Q: What does LAK on r2SCAN geometries give for F-43m 3C-SiC with Zn impurities filling 6.25% of the Si sites (N_Zn = 3.0×10²¹ cm⁻³) (periodic array of neutral dopants, at the undoped r2SCAN lattice, no spin-orbit coupling) (remark: not checked against measurements; its carriers are neither clearly free nor bound; the valence band edge is ill-defined)?
A: The calculated band center of the lowest spin-minority impurity band in the band gap, measured from the valence band maximum is 0.14 eV, the calculated bottom of the lowest-lying minority-spin impurity band within the bandgap, relative to the VBM is -0.03 eV, the calculated upper edge of the lowest minority-spin in-gap impurity band above the VBM is 0.76 eV, the electron occupation of the lowest spin-down (minority) impurity band in the gap is 87 %, the Zn-projected weight of the lowest spin-minority gap impurity band is 21 % and the contribution from atoms neighbouring the Zn impurity to the lowest-lying minority-spin defect band in the gap is 44 %.

Task: estimate the LAK on r2SCAN geometries result for cubic BN (F-43m) with Si/(Si+N) = 3.12% (2.7×10²¹ cm⁻³) (periodic array of neutral dopants, at the undoped r2SCAN lattice, site symmetry 3m, no spin-orbit coupling) (remark: not checked against measurements; another form is close in energy, and other methods may prefer it).
Answer: calculated band center of the lowest spin-minority impurity band in the band gap, measured from the valence band maximum 1.94 eV, calculated bottom of the lowest-lying minority-spin impurity band within the bandgap, relative to the VBM 1.70 eV, calculated upper edge of the lowest minority-spin in-gap impurity band above the VBM 2.20 eV, electron occupation of the lowest spin-down (minority) impurity band in the gap 100 %, Si-projected weight of the lowest spin-minority gap impurity band 27 % and contribution from atoms neighbouring the Si impurity to the lowest-lying minority-spin defect band in the gap 33 %

Q: What does TASK on r2SCAN geometries give for InAlP2 (P-4m2) with C on 6.25% of the In sites (6.8×10²⁰ cm⁻³) (ordered alloy, periodic array of neutral dopants, at the undoped r2SCAN lattice, site symmetry m, no spin-orbit coupling) (remark: not checked against measurements; another form is close in energy, and other methods may prefer it)?
A: The calculated band center of the lowest spin-minority impurity band in the band gap, measured from the valence band maximum is 1.67 eV, the calculated bottom of the lowest-lying minority-spin impurity band within the bandgap, relative to the VBM is 1.59 eV, the calculated upper edge of the lowest minority-spin in-gap impurity band above the VBM is 1.71 eV, the electron occupation of the lowest spin-down (minority) impurity band in the gap is 0.0 %, the C-projected weight of the lowest spin-minority gap impurity band is 37 % and the contribution from atoms neighbouring the C impurity to the lowest-lying minority-spin defect band in the gap is 22 %.

Task: estimate the TASK on r2SCAN geometries result for 3C-SiC (F-43m) with In on 6.25% of the C sites (3.0×10²¹ cm⁻³) (periodic array of neutral dopants, at the undoped r2SCAN lattice, no spin-orbit coupling) (remark: not checked against measurements; the valence band edge is ill-defined).
Answer: calculated band center of the lowest spin-minority impurity band in the band gap, measured from the valence band maximum 1.30 eV, calculated bottom of the lowest-lying minority-spin impurity band within the bandgap, relative to the VBM 1.08 eV, calculated upper edge of the lowest minority-spin in-gap impurity band above the VBM 1.83 eV, electron occupation of the lowest spin-down (minority) impurity band in the gap 99 %, In-projected weight of the lowest spin-minority gap impurity band 30 % and contribution from atoms neighbouring the In impurity to the lowest-lying minority-spin defect band in the gap 26 %